Calculated properties

Formula	Case	Theory	Remark	Result
AlH(CH3)2* → AlH(CH3)* + CH3* over NiAl(110) terminated by Al and Ni, Cl precoverage 7.5 nm⁻²	0.94 nm² surface supercell	RPBE//rev-vdW-DF2	this method puts whole depositions too far uphill; the layer rearranges into a higher form than its reference, and a lower one may exist	ΔE of reaction with adsorbates at infinite separation -0.44 eV
CH2NC* fragmentation step giving CH2* + CN* on a NiSi(111) slab with an Ni/Si mixed termination	-	rev-vdW-DF2	not checked against measurements	ΔE of reaction with adsorbates at infinite separation -0.30 eV
adsorbed CH2CCN → adsorbed CH2CC + adsorbed N on θ-CuAl2(101) with Al/Cu termination	-	optB88-vdW//rev-vdW-DF2	not checked against measurements; the surface itself rearranges	ΔE of reaction with adsorbates at infinite separation -0.96 eV
SiHI* → SiH* + I* on Co/Si-terminated CoSi2(110)	-	r²SCAN+rVV10//rev-vdW-DF2	not checked against measurements	ΔE of reaction with adsorbates at infinite separation -0.94 eV
the reaction SiH3Cl* → SiH3* + Cl* on Si-terminated NbSi2(10-12) precovered with 3.9 N(CH3)2 per nm²	1.53 nm² cell	r²SCAN+rVV10//rev-vdW-DF2	not checked against measurements; an adsorbed state may be short-lived; the surface itself rearranges	ΔE of reaction with adsorbates at infinite separation -0.81 eV
Ta(CH3O)5* → Ta(CH3O)4* + CH3O* on the N-terminated ε-TaN(10-11) surface	-	RPBE//rev-vdW-DF2	this method puts whole depositions too far uphill	ΔE of reaction with adsorbates at infinite separation -1.18 eV
SiH2I2* → SiHI2* + H* on the Si-terminated Mo5Si3(110) surface	-	r²SCAN+rVV10//rev-vdW-DF2	not checked against measurements	ΔE of reaction with adsorbates at infinite separation -0.47 eV
a-SiOCN containing 11 at.% H (Si40O40N18C10H14 cell)	reaction Si-N + HBr → Si-Br + H-N of one molecule with one Si-N bond, mean from a sample of 3 typical bonds	r²SCAN+rVV10	this method missed its lab check on reaction energies; the glass is a bond-switching model; many such bonds gave no path; at some sites the attacked bond doesn't fully break	reaction energy relative to the gas-phase molecule and the pristine glass (negative = exothermic) 0.77 eV
CH2CO* → CHCO* + H* on Cu(111)	-	rev-vdW-DF2	not checked against measurements	ΔE of reaction with adsorbates at infinite separation -0.10 eV
the reaction CCCCC* → CCC* + C2* on Al/Cu-terminated η2-CuAl(001) (axes b < c < a)	-	rev-vdW-DF2	not checked against measurements	ΔE of reaction with adsorbates at infinite separation 1.25 eV
CHNH2* → CNH2* + H* on the Mo/Si-terminated (110) surface of tetragonal MoSi2	-	r²SCAN+rVV10//rev-vdW-DF2	not checked against measurements	ΔE of reaction with adsorbates at infinite separation -0.32 eV
the reaction AlH(CH3)2* → Al(CH3)2* + H* on Al/Sc-terminated Al3Sc(111) precovered with 2.5 (MeCp) per nm²	2.03 nm² cell	optB88-vdW//rev-vdW-DF2	this method puts whole depositions too far uphill; the surface itself rearranges; the layer rearranges into a higher form than its reference, and a lower one may exist; may include a further rebuilding of the surface	ΔE of reaction with adsorbates at infinite separation -0.11 eV